First-principles data

1. amorphous oxide of Ga and Zn in the atomic ratio 5:1, Ga atom (neighbours O at 1.83, 1.84, 1.84 and 1.92 Å; nearest metal Ga at 2.81 Å; 3.63 Å from the defect) at interstitial H (charge +1; as a hydroxyl; nearest metals Ga at 2.3 Å, Ga at 2.4 Å, Ga at 2.7 Å, Ga at 2.9 Å and Ga at 3.0 Å): r²SCAN ΔSCF (remark: not checked against measurements; a learned potential made the glass; without the cell's charged background, about 0.2 eV higher per unit of positive charge) core-level Ga 2p binding-energy shift (relative to its element's mean in the defect-free film) -0.23 eV
2. 4H-SiC (space group P63mc), Ga on Si's site next to N on C's site, 4H polytype, charge 0, on the Si site with 4 C at 1.89 to 1.90 Å and the C site with 4 Si at 1.88 to 1.90 Å, atom: Ga with 3 C at 1.97 Å and 1 N at 2.09 Å, part of the defect: r²SCAN ΔSCF (remark: such values missed their lab check, which had only other elements) core-level Ga 2p binding-energy shift (relative to Ga on Si's site at charge -1) 0.96 eV, initial-state part of the Ga 2p shift (relative to Ga on Si's site at charge -1) 0.86 eV, final-state (screening) part of the Ga 2p shift (relative to Ga on Si's site at charge -1) 0.10 eV
3. SiO2 on the polar faces of GaN, Ga atom (bonded to 3 N at 1.86 to 1.91 Å; 1.3 Å from the defect's centre; 1.0 Å into the GaN from the interface at the Ga face (0001) of GaN) at a Ga dangling bond (backed by three N) with added Cl (charge +2; 0.1 Å into the amorphous SiO2 from the interface at the Ga face (0001) of GaN) in a stack: HSE06 ΔSCF (remark: atoms' shifts narrowly missed their lab check; one small model of the interface; the passivant doesn't stay bonded at the defect; the defect has rebonded away from its first site) core-level Ga 2p binding-energy shift (relative to the same atom without the defect) 2.40 eV
4. amorphous oxide of In and Ga in the atomic ratio 2:1, Ga atom (with a share of the trapped electrons; neighbours O at 1.80, 1.85 and 1.86 Å; nearest metal In at 2.63 Å; 3.66 Å from the defect) at interstitial H (charge -1; as a hydroxyl; nearest metals In at 2.6 Å, In at 2.6 Å, In at 2.6 Å, Ga at 2.8 Å and In at 2.9 Å): LAK ΔSCF on r²SCAN geometries (remark: not checked against measurements; a learned potential made the glass; it may ionize in a larger cell; metals trap two of the electrons, and in HSE06 such forms are almost never as stable as charge +1; without the cell's charged background, about 0.2 eV higher per unit of positive charge) core-level Ga 2p binding-energy shift (relative to its element's mean in the defect-free film) -0.64 eV
5. amorphous oxide of Ga and Zn in the atomic ratio 1:1, Ga atom (with a share of the trapped electrons; neighbours O at 1.86, 1.90 and 1.94 Å; nearest metal Ga at 2.49 Å; 3.08 Å from the defect) at interstitial H (charge -1; as a hydroxyl; nearest metals Ga at 2.5 Å, Zn at 2.6 Å, Zn at 2.8 Å, Zn at 2.8 Å and Ga at 3.1 Å): HSE06 ΔSCF on r²SCAN geometries (remark: not checked against measurements; a learned potential made the glass; metals trap two of the electrons; includes a lasting rearrangement of the glass; without the cell's charged background, about 0.2 eV higher per unit of positive charge) core-level Ga 2p binding-energy shift (relative to its element's mean in the defect-free film) -0.42 eV
6. amorphous In-Ga-Zn oxide (In:Ga:Zn = 1:3:6), nearest metal to an H on metal at interstitial H (charge -1): LAK ΔSCF on r²SCAN geometries (remark: not checked against measurements; a learned potential made the glass; without the cell's charged background, about 0.2 eV higher per unit of positive charge; some sites include a lasting rearrangement of the glass; most sites probably have a lower form) core-level Ga 2p binding-energy shift (relative to its element's mean in the defect-free film, mean over 8 sites where that is Ga) -0.19 eV, core-level Ga 2p binding-energy shift (relative to its element's mean in the defect-free film, lowest of 8 sites where that is Ga) -0.47 eV, core-level Ga 2p binding-energy shift (relative to its element's mean in the defect-free film, highest of 8 sites where that is Ga) 0.22 eV, core-level Zn 2p binding-energy shift (relative to its element's mean in the defect-free film, mean over 23 sites where that is Zn) 0.09 eV, core-level Zn 2p binding-energy shift (relative to its element's mean in the defect-free film, lowest of 23 sites where that is Zn) -0.39 eV, core-level Zn 2p binding-energy shift (relative to its element's mean in the defect-free film, highest of 23 sites where that is Zn) 0.79 eV
7. zinc-blende GaAs, carbon-tellurium pair (CAs–TeAs), charge 0, atom: Ga with 1 C at 2.02 Å, 2 As at 2.49 Å and 1 Te at 2.76 Å, 2.0 Å from the defect: r²SCAN ΔSCF (remark: such values missed their lab check, which had only other elements; one k-point can split like atoms by about 0.3 eV) core-level Ga 2p binding-energy shift (relative to the perfect crystal) 0.14 eV, initial-state part of the Ga 2p shift (relative to the perfect crystal) 0.07 eV, final-state (screening) part of the Ga 2p shift (relative to the perfect crystal) 0.07 eV
8. wurtzite GaN, scandium on the gallium site (ScGa), charge 0, atom: Ga with 4 N at 1.94 to 1.97 Å, 5.1 Å from the defect: PBEsol ΔSCF on r²SCAN geometries (remark: such values missed their lab check, which had only other elements) core-level Ga 2p binding-energy shift (relative to the perfect crystal) 0.05 eV
9. Al2O3/GaN(0001) interface, Ga atom (bonded to 1 H at 1.82 Å and 4 N at 1.98 to 2.06 Å; bonded to the added H; 3.4 Å into the GaN from the interface at the Ga face (0001) of GaN) at interstitial H (charge -1; 2.7 Å into the GaN from the interface at the Ga face (0001) of GaN) in a stack: r²SCAN ΔSCF on HSE06 geometries (remark: atoms' shifts narrowly missed their lab check; one small model of the interface; the glass has partly ordered) core-level Ga 2p binding-energy shift (relative to the mean line inside the GaN without the defect) -0.59 eV
10. amorphous In-Ga oxide (In:Ga = 1:2), Ga atom (neighbours O at 1.87, 1.88, 1.91 and 1.98 Å; H at 1.80 Å; nearest metal In at 3.05 Å; 1.8 Å from the defect) at interstitial H (charge -1; as H on metal; nearest metals Ga at 1.8 Å, In at 2.1 Å, In at 2.4 Å, In at 3.3 Å and Ga at 3.5 Å): r²SCAN ΔSCF (remark: not checked against measurements; a learned potential made the glass; usually not the lowest form at this charge; includes a lasting rearrangement of the glass; without the cell's charged background, about 0.2 eV higher per unit of positive charge) core-level Ga 2p binding-energy shift (relative to its element's mean in the defect-free film) -0.44 eV
11. amorphous InGaZnO_x (In/Ga/Zn molar ratio 3/2/1), Ga atom (neighbours O at 1.80, 1.83, 1.84 and 1.99 Å; nearest metal In at 2.89 Å; 2.34 Å from the defect) at an O vacancy (charge +2; the missing O was bonded to 2 In and 1 Ga; nearest metals Ga at 2.3 Å, In at 2.5 Å, In at 2.6 Å, Zn at 2.9 Å and In at 3.1 Å): LAK ΔSCF on r²SCAN geometries (remark: not checked against measurements; a learned potential made the glass; without the cell's charged background, about 0.2 eV higher per unit of positive charge) core-level Ga 2p binding-energy shift (relative to its element's mean in the defect-free film) 0.07 eV
12. zinc-blende GaP, zinc on the gallium site (ZnGa), charge -1, atom: Ga with 4 P at 2.34 to 2.37 Å, 3.8 Å from the defect: PBEsol ΔSCF on r²SCAN geometries (remark: such values missed their lab check, which had only other elements; one k-point can split like atoms by about 0.3 eV) core-level Ga 2p binding-energy shift (relative to the perfect crystal) -0.32 eV
13. amorphous oxide of In and Ga in the atomic ratio 1:5, Ga atom (with a share of the trapped electrons; neighbours O at 1.90, 1.96 and 2.08 Å; nearest metal In at 2.66 Å; 1.69 Å from the defect) at an O vacancy holding one H (charge -1; as H on metal; the missing O was bonded to 1 In and 2 Ga; nearest metals Ga at 1.7 Å, In at 1.9 Å, Ga at 2.1 Å, Ga at 3.1 Å and Ga at 3.6 Å): r²SCAN ΔSCF (remark: not checked against measurements; a learned potential made the glass; metals trap two of the electrons, and in HSE06 such forms are almost never as stable as charge +1; without the cell's charged background, about 0.2 eV higher per unit of positive charge) core-level Ga 2p binding-energy shift (relative to its element's mean in the defect-free film) -0.16 eV
14. InGaZnO4 quenched into the amorphous state at 270 K ps⁻¹, Ga atom (with a share of the trapped electrons; neighbours O at 1.84, 1.93 and 1.98 Å; nearest metal Zn at 2.71 Å; 1.69 Å from the defect) at an O vacancy holding one H (charge -1; as H on metal; the missing O was bonded to 1 In, 1 Ga and 2 Zn; nearest metals Ga at 1.7 Å, Zn at 1.9 Å, In at 2.1 Å, Zn at 2.2 Å and Zn at 3.4 Å): LAK ΔSCF on r²SCAN geometries (remark: not checked against measurements; a learned potential made the glass; metals trap two of the electrons, and in HSE06 such forms are almost never as stable as charge +1; without the cell's charged background, about 0.2 eV higher per unit of positive charge) core-level Ga 2p binding-energy shift (relative to its element's mean in the defect-free film) -0.53 eV
15. pseudomorphic Al0.25Ga0.75N/GaN(0001), Ga atom (bonded to 3 N at 1.94 Å; 2.0 Å from the defect's centre; 6.1 Å into the Al0.25Ga0.75N from the interface at the N face (000-1) of GaN) at an N vacancy (charge +1; 6.1 Å into the Al0.25Ga0.75N from the interface at the Ga face (0001) of GaN) in a stack: HSE06 ΔSCF (remark: atoms' shifts narrowly missed their lab check; one small model of the interface; the alloy is an ordered stand-in; includes this model's interface dipole) core-level Ga 2p binding-energy shift (relative to the mean line inside the GaN without the defect) 0.67 eV
16. amorphous InGaZnO_x (In/Ga/Zn molar ratio 2/3/1), Ga atom (neighbours O at 1.84, 1.84 and 1.86 Å; H at 1.67 Å; nearest metal Ga at 3.01 Å; 1.67 Å from the defect) at interstitial H (charge -1; as H on metal; nearest metals Ga at 1.7 Å, Zn at 1.7 Å, Ga at 2.5 Å, In at 3.5 Å and In at 3.6 Å): LAK ΔSCF on r²SCAN geometries (remark: not checked against measurements; a learned potential made the glass; usually not the lowest form at this charge; includes a lasting rearrangement of the glass; without the cell's charged background, about 0.2 eV higher per unit of positive charge) core-level Ga 2p binding-energy shift (relative to its element's mean in the defect-free film) 0.03 eV
17. amorphous In-Ga-Zn oxide (In:Ga:Zn = 3:1:1), Ga atom (with a share of the trapped electrons; neighbours O at 1.90, 1.99, 2.02 and 2.04 Å; nearest metal In at 2.85 Å; 1.82 Å from the defect) at an O vacancy (charge 0; the missing O was bonded to 1 In and 2 Ga; nearest metals In at 1.4 Å, Ga at 1.8 Å, Ga at 2.3 Å, In at 3.5 Å and In at 3.5 Å): r²SCAN ΔSCF (remark: not checked against measurements; a learned potential made the glass; it may ionize in a larger cell) core-level Ga 2p binding-energy shift (relative to its element's mean in the defect-free film) -0.52 eV
18. amorphous In-Ga oxide (In:Ga = 1:1), Ga atom (neighbours O at 1.82, 1.87, 1.93 and 2.33 Å; H at 1.55 Å; nearest metal Ga at 3.01 Å; 1.55 Å from the defect) at interstitial H (charge -1; as H on metal; nearest metals Ga at 1.5 Å, Ga at 1.7 Å, Ga at 2.9 Å, In at 3.0 Å and In at 3.3 Å): LAK ΔSCF on r²SCAN geometries (remark: not checked against measurements; a learned potential made the glass; usually not the lowest form at this charge; without the cell's charged background, about 0.2 eV higher per unit of positive charge) core-level Ga 2p binding-energy shift (relative to its element's mean in the defect-free film) -0.61 eV
19. Ga2O3 (amorphous), Ga atom (with a share of the trapped electrons; neighbours O at 1.85, 1.88 and 1.92 Å; nearest metal Ga at 2.42 Å; 2.95 Å from the defect) at interstitial H (charge -1; as a hydroxyl; nearest metals Ga at 2.4 Å, Ga at 2.5 Å, Ga at 2.8 Å, Ga at 3.0 Å and Ga at 3.0 Å): r²SCAN ΔSCF (remark: not checked against measurements; a learned potential made the glass; metals trap two of the electrons; includes a lasting rearrangement of the glass; without the cell's charged background, about 0.2 eV higher per unit of positive charge) core-level Ga 2p binding-energy shift (relative to its element's mean in the defect-free film) -0.01 eV
20. amorphous In-Ga-Zn oxide (In:Ga:Zn = 2:1:3), metal with a share of the trapped electrons at interstitial H (charge -1; with two electrons trapped on metals): LAK ΔSCF on r²SCAN geometries (remark: not checked against measurements; a learned potential made the glass; without the cell's charged background, about 0.2 eV higher per unit of positive charge; some sites may ionize in a larger cell; most sites include a lasting rearrangement of the glass; most sites are probably less stable than at charge +1) core-level Ga 2p binding-energy shift (relative to its element's mean in the defect-free film, mean over 5 sites where that is Ga) -0.45 eV, core-level Ga 2p binding-energy shift (relative to its element's mean in the defect-free film, lowest of 5 sites where that is Ga) -0.79 eV, core-level Ga 2p binding-energy shift (relative to its element's mean in the defect-free film, highest of 5 sites where that is Ga) -0.30 eV
21. amorphous InGaZnO_x (In/Ga/Zn molar ratio 1/4/1), Ga atom (neighbours O at 1.92, 2.00, 2.02 and 2.04 Å; H at 1.60 Å; nearest metal Ga at 2.91 Å; 1.6 Å from the defect) at an O vacancy holding one H (charge +1; as H on metal; the missing O was bonded to 1 In and 2 Ga; nearest metals Ga at 2.1 Å, In at 2.5 Å, Ga at 2.6 Å, Ga at 3.2 Å and Ga at 3.4 Å): r²SCAN ΔSCF (remark: not checked against measurements; a learned potential made the glass; without the cell's charged background, about 0.2 eV higher per unit of positive charge) core-level Ga 2p binding-energy shift (relative to its element's mean in the defect-free film) -0.06 eV
22. amorphous InGaZnO_x (In/Ga/Zn molar ratio 5/1/6), Ga atom (neighbours O at 1.84, 2.01, 2.04 and 2.07 Å; H at 1.68 Å; nearest metal Zn at 2.80 Å; 1.68 Å from the defect) at an O vacancy holding two H (charge +2; as one H on metal and a hydroxyl; the missing O was bonded to 2 In and 1 Ga; nearest metals Ga at 1.8 Å, In at 2.3 Å, In at 2.4 Å, Zn at 3.4 Å and Zn at 3.7 Å): HSE06 ΔSCF on r²SCAN geometries (remark: not checked against measurements; a learned potential made the glass; without the cell's charged background, about 0.2 eV higher per unit of positive charge) core-level Ga 2p binding-energy shift (relative to its element's mean in the defect-free film) 0.20 eV
23. amorphous InGaZnO_x (In/Ga/Zn molar ratio 4/1/1), metal with a share of the trapped electrons at an O vacancy holding one H (charge -1; with two electrons trapped on metals): r²SCAN ΔSCF (remark: not checked against measurements; a learned potential made the glass; without the cell's charged background, about 0.2 eV higher per unit of positive charge; most sites may ionize in a larger cell; some sites aren't minima in HSE06; some sites include a lasting rearrangement of the glass; most sites are probably less stable than at charge +1) core-level Ga 2p binding-energy shift (relative to its element's mean in the defect-free film, mean over 9 sites where that is Ga) -0.38 eV, core-level Ga 2p binding-energy shift (relative to its element's mean in the defect-free film, lowest of 9 sites where that is Ga) -0.64 eV, core-level Ga 2p binding-energy shift (relative to its element's mean in the defect-free film, highest of 9 sites where that is Ga) -0.02 eV, core-level In 3d binding-energy shift (relative to its element's mean in the defect-free film, mean over 33 sites where that is In) -0.27 eV, core-level In 3d binding-energy shift (relative to its element's mean in the defect-free film, lowest of 33 sites where that is In) -0.79 eV, core-level In 3d binding-energy shift (relative to its element's mean in the defect-free film, highest of 33 sites where that is In) 0.24 eV
24. amorphous Ga-Zn oxide (Ga:Zn = 2:1), Ga atom (neighbours O at 1.89, 1.91, 1.94 and 2.01 Å; H at 1.64 Å; nearest metal Zn at 2.91 Å; 1.64 Å from the defect) at an O vacancy holding one H (charge -1; as H on metal; the missing O was bonded to 3 Ga; nearest metals Ga at 1.5 Å, Ga at 2.0 Å, Zn at 2.7 Å, Ga at 2.8 Å and Zn at 3.4 Å): LAK ΔSCF on r²SCAN geometries (remark: not checked against measurements; a learned potential made the glass; metals trap two of the electrons; without the cell's charged background, about 0.2 eV higher per unit of positive charge) core-level Ga 2p binding-energy shift (relative to its element's mean in the defect-free film) -0.29 eV
25. amorphous InGaZnO_x (In/Ga/Zn molar ratio 3/1/2), Ga atom (with a share of the trapped electrons; neighbours O at 1.86, 1.87 and 2.00 Å; nearest metal In at 2.68 Å; 2.76 Å from the defect) at interstitial H (charge -1; as a hydroxyl; nearest metals Zn at 2.6 Å, In at 2.8 Å, Ga at 2.8 Å, In at 2.8 Å and Zn at 2.9 Å): LAK ΔSCF on r²SCAN geometries (remark: not checked against measurements; a learned potential made the glass; it may ionize in a larger cell; metals trap two of the electrons, and in HSE06 such forms are almost never as stable as charge +1; without the cell's charged background, about 0.2 eV higher per unit of positive charge) core-level Ga 2p binding-energy shift (relative to its element's mean in the defect-free film) -0.97 eV
26. amorphous oxide of In and Ga in the atomic ratio 3:1, Ga atom (neighbours O at 1.82, 1.85 and 1.87 Å; H at 1.57 Å; nearest metal In at 3.24 Å; 1.57 Å from the defect) at interstitial H (charge -1; as H on metal; nearest metals Ga at 1.6 Å, In at 2.4 Å, In at 3.1 Å, In at 3.3 Å and Ga at 3.6 Å): LAK ΔSCF on r²SCAN geometries (remark: not checked against measurements; a learned potential made the glass; usually not the lowest form at this charge; includes a lasting rearrangement of the glass; without the cell's charged background, about 0.2 eV higher per unit of positive charge) core-level Ga 2p binding-energy shift (relative to its element's mean in the defect-free film) 0.04 eV
27. a-HfO2/a-InGa3Zn2O8 stack, Ga atom (bonded to 3 O at 1.81 to 1.91 Å and 1 Ga at 2.44 Å; 2.2 Å from the defect's centre; 6.6 Å into the amorphous InGa3Zn2O8 from the other interface) at an O vacancy with added 2 H (charge +2; 5.9 Å into the amorphous InGa3Zn2O8 from the interface) in a stack: PBEsol ΔSCF on HSE06 geometries (remark: atoms' shifts narrowly missed their lab check; one small model of the interface; includes a wider rearrangement of the stack; atoms move off their sites; the passivant doesn't stay bonded at the defect) core-level Ga 2p binding-energy shift (relative to the mean line inside the amorphous InGa3Zn2O8 without the defect) -0.19 eV, initial-state part of the Ga 2p shift (relative to the mean line inside the amorphous InGa3Zn2O8 without the defect) 0.35 eV, final-state (screening) part of the Ga 2p shift (relative to the mean line inside the amorphous InGa3Zn2O8 without the defect) -0.54 eV
28. a-Al2O3/β-Ga2O3(-201), Ga atom (bonded to 3 O at 1.93 to 2.13 Å; 1.5 Å from the defect's centre; 3.8 Å into the β-Ga2O3 from the interface) at an O vacancy (charge 0; 3.1 Å into the β-Ga2O3 from the interface) in a stack: HSE06 ΔSCF (remark: atoms' shifts narrowly missed their lab check; one small model of the interface; the glass has partly ordered) core-level Ga 2p binding-energy shift (relative to the mean line inside the β-Ga2O3 without the defect) -1.04 eV
29. amorphous InGaZnO_x (In/Ga/Zn molar ratio 1/2/1), Ga atom (neighbours O at 1.82, 1.82, 1.85 and 1.86 Å; nearest metal Zn at 2.89 Å), quenched, defect-free, sample ID 8: LAK ΔSCF on r²SCAN geometries (remark: not checked against measurements; a learned potential made the glass) core-level Ga 2p binding-energy shift (relative to its element's mean in the defect-free film) -0.26 eV
30. pseudomorphic AlAs on GaAs(001), Ga atom (bonded to 4 As at 2.46 Å; 2.1 Å into the GaAs from the interface) in a stack: PBEsol ΔSCF on HSE06 geometries (remark: atoms' shifts narrowly missed their lab check; one small model of the interface) core-level Ga 2p binding-energy shift (relative to the mean line inside the GaAs) 0.05 eV, initial-state part of the Ga 2p shift (relative to the mean line inside the GaAs) 0.03 eV, final-state (screening) part of the Ga 2p shift (relative to the mean line inside the GaAs) 0.02 eV